Calculated properties

## Tl₂HfBr₅Cl (I4mm, no. 107)
r2SCAN+rVV10 results
m_h (∥ ab): 1.5 mₑ
hole effective mass along c: 0.94 mₑ